Simulation summary

- zinc-blende ZnSe (F4̄3m, cubic): r2SCAN+rVV10 energy of formation -0.83 eV/atom; vs observed: formation enthalpy -163 kJ/mol, or -0.845 eV/atom (298 K)
- Ba₄In₆O₁₃ (Iba2, orthorhombic): HSE06 energy of formation -1.98 eV/atom
- Zr₆PtSb₂ (P6̄2m, hexagonal): r²SCAN density 8.26 g/cm³, energy above competing phases -46 meV/atom, cohesive energy 5.81 eV/atom, states at Fermi level 0.65 per eV per atom
- Mg₄TeSe₃ (I4̄2m, tetragonal): the RPA on formation and cohesion (on r2SCAN's orbitals) formation energy by the RPA -1.41 eV per atom, cohesive energy by the RPA 3.26 eV per atom
- HfTi₃O₈ (P2/c, monoclinic), double counting: following, bands: r2scan, kelvin: 600: r2SCAN+DMFT at 600 K with no U on the anions, paramagnetic paramagnet's largest lasting local moment along one axis by DMFT 0.02 μB, largest instantaneous local moment along one axis by DMFT 1.24 μB
- Ti₅SnSb₂ (I4/mcm, tetragonal), temperature: 300: PBEsol share of the heat-carrying phonons' scattering that is by four-phonon collisions at 300 K by the Boltzmann equation in PBEsol 10.5 %, free path beyond which half of the heat is carried at 300 K by the Boltzmann equation in PBEsol 13.6 nm
- LiSnF₅ (C2/c, monoclinic): r²SCAN energy of formation -2.85 eV/atom
- CaSiO3 (P21/c): r²SCAN shear modulus 48 GPa, Young's modulus 124 GPa
- Ca₂Hf₃O₈ (C2/m, monoclinic): HSE06 energy of formation -3.46 eV/atom
- α-TeO2 (P41212): diffusion Monte Carlo on cohesion (with LDA's fixed nodes, against r2SCAN+rVV10) correction by diffusion Monte Carlo to the cohesive energy -0.33 eV per atom
- orthorhombic PrVO₃: r²SCAN density 6.67 g/cm³, energy above competing phases -104 meV/atom; vs observed: density 6.759 g/cm³ (perovskite, from unit-cell volume)
- (103) Ba₃Gd₂O₇ surface (I4/mmm, tetragonal): r²SCAN work function 3.34 eV
- SrPt2 (Fd-3m): r²SCAN net moment 0.00 μB/atom
- hematite (ferric oxide), double counting: following, bands: pbesol, kelvin: 600: PBEsol+DMFT at 600 K magnetic ions' share of the states at the poorer edge of that gap 49 %
- bazirite (barium zirconium silicate), (112̄0)-oriented surface: r²SCAN surface energy 1.45 J/m2
- double perovskite Dy₂NiMnO₆: r2SCAN+U (remark: 4f moments left out) net moment 0.50 μB/atom